Al0.9Tm0.1O1.5/GaN was studied in r2SCAN with hybrid band edges (remark: a learned potential made the glass; this method failed a lab check: barrier for electrons; 4f levels left out), where its electron barrier equals 2.50 eV. Within r2SCAN+rVV10, the MgS (100)/CuGaS2 (110) interface is found to have a work of separation of 0.613 J/m², a shortest distance across of 2.42 Å and an interface dipole of -1.34 eV. ZrSe2 monolayer on a Ta (110) electrode was studied in r2SCAN+rVV10 (remark: the sheet didn't stay whole), where its unrelaxed work of separation equals 2.69 J/m², its spacing equals 2.15 Å, its work function of the contact equals 4.92 eV and its change of vacuum level on adding the sheet equals -0.206 eV. the Li (100)/ZrB2 (10-11) interface, lattice match 3 was studied in r2SCAN+rVV10, where its work of separation equals 2.14 J/m², its shortest distance across equals 2.15 Å and its contact potential equals -1.10 eV. Bi2Te2Se (0001) on a CaF2 (111) substrate was studied in r2SCAN+rVV10 with HSE06 band edges, where its valence offset (film less substrate) equals 4.31 eV and its conduction offset (film less substrate) equals -4.89 eV. Pm-3m TmAu(111) on Pm-3m FeNi3(111) was studied in r2SCAN+rVV10, where its work of separation equals 3.14 J/m², its shortest distance across equals 2.58 Å and its contact potential equals -1.47 eV. Within HSE06 with spin-orbit coupling where it matters, at 300 K, Al2InN3 (Cmc2_1, No. 36) is found to have a density-of-states mass of the electrons in HSE06 of 0.28 mₑ. BiTaO4 (010) contacted by PdGe (011) was studied in r2SCAN+rVV10 with HSE06 band edges (remark: this method failed a lab check: a barrier's change between two metals on one substrate), where its electron barrier equals 1.57 eV and its hole barrier equals 2.64 eV. V2O5 (001) on a Cs2O (0001) substrate was studied in r2SCAN+rVV10 with HSE06 band edges, where its valence offset (film less substrate) equals -2.17 eV and its conduction offset (film less substrate) equals -1.60 eV. Within r2SCAN+rVV10, the Nb3Pt (110)/Mo2C (010) interface is found to have a work of separation of 5.16 J/m², a shortest distance across of 2.10 Å and a contact potential of -0.319 eV. ZnIn2Te4 (001) contacted by TiRe (100), lattice match 2 was studied in r2SCAN+rVV10 with HSE06 band edges (remark: this method failed a lab check: a barrier's change between two metals on one substrate), where its electron barrier equals 0.820 eV and its hole barrier equals 0.626 eV. Within r2SCAN+rVV10 with HSE06 band edges, Pnma LaScO3(001) on Pm-3m SrTiO3(110), fit 2 is found to have a valence offset (film less substrate) of -0.0197 eV and a conduction offset (film less substrate) of 2.48 eV. The (110) surface of tetragonal SiS2 (I-42d) was studied in r²SCAN, where its ionization potential equals 7.03 eV. Na0.5K0.5SbO3/KNbO3 on SrTiO3(001) was studied in a dielectric-dependent hybrid with spin–orbit coupling, where its hole barrier from the first layer into the second equals -0.554 eV, its calculated first layer's gap equals 2.54 eV and its calculated second layer's gap equals 2.98 eV. Within a dielectric-dependent hybrid with spin–orbit coupling, LaGaO3/La0.5Y0.5Al0.75Lu0.25O3 on La0.5Y0.5Al0.75Lu0.25O3(001) is found to have a hole barrier from the first layer into the second of -0.329 eV, a calculated first layer's gap of 6.04 eV and a calculated second layer's gap of 6.80 eV. Within r2SCAN+rVV10, a film of TiN (001) on LiNbO3 (11−20) is found to have a spacing of 1.92 Å. Within r2SCAN+rVV10, Pnna BiTaO4(010) on F-43m BeSe(110) is found to have a work of separation of 0.299 J/m², a shortest distance across of 3.24 Å and an interface dipole of -0.620 eV. Within r²SCAN, HfSi2 on InP(001) is found to have an interface energy of 0.0893 J/m². Fm-3m Pt(110) on C2/c CaGa4O7(110) was studied in r2SCAN+rVV10 with HSE06 band edges (remark: this method failed a lab check: a barrier's change between two metals on one substrate), where its electron barrier equals 1.38 eV and its hole barrier equals 3.10 eV. Dy2O3 (110) on a SnS (100) substrate was studied in r2SCAN+rVV10 with HSE06 band edges (remark: 4f levels left out), where its valence offset (film less substrate) equals -2.82 eV and its conduction offset (film less substrate) equals 1.44 eV. Within r²SCAN, Ti4CN3 (R-3m, No. 166) is found to have an energy given off on taking up solid Ni of 0.00 eV per Ni atom and a mass that the first step takes up as Ni of 0.0 %. CdAs2 (100) contacted by Ru (0001) was studied in r2SCAN+rVV10 with HSE06 band edges (remark: this method failed a lab check: a barrier's change between two metals on one substrate), where its electron barrier equals -0.138 eV and its hole barrier equals 1.05 eV. Li3P (0001) on a LaP (100) substrate was studied in r2SCAN+rVV10 with HSE06 band edges, where its valence offset (film less substrate) equals -0.118 eV and its conduction offset (film less substrate) equals 1.09 eV. F-43m ZnS(110) on I41/a BaAu2O4(112) was studied in r2SCAN+rVV10, where its shortest distance across equals 1.64 Å.